Calculated properties

According to HSE06, WAl4 (No. 87) (remark: doubtful: the cell is unstable against strain in DFT) has an elastic constant C11 of 123.3 GPa, an elastic constant C12 of 196.7 GPa, an elastic constant C13 of 93.30 GPa, an elastic constant C33 of 229.6 GPa and an elastic constant C44 of 44.40 GPa.
At the PBEsol level, Pd4InGa5 (No. 8) (shear strain of +2.25% between the [010] and [100] directions) shows a density of states within about 0.2 eV of the Fermi level of 0.287 states/eV per atom, an energy relative to the unstrained cell of 0.947 meV/atom and a shear stress of 0.904 GPa.
According to PBEsol, MnFeCoNi (No. 119) has a density of states within about 0.2 eV of the Fermi level of 1.172 states/eV per atom, a mean Fermi velocity of 2.510 10⁵ m/s, a spin polarisation near the Fermi level of 37.39 %, a shear modulus (Hill average) of 132.9 GPa, a Young's modulus (Hill average) of 336.7 GPa and an elastic constant C11 of 329.1 GPa. Measurements on MnFeCoNi (Fm-3m) find a shear modulus of 77 GPa (polycrystal).
At the LDA+SOC level, krypton (No. 225) (2 GPa) shows a hole mass (harmonic mean over directions) of 1.300 m_e.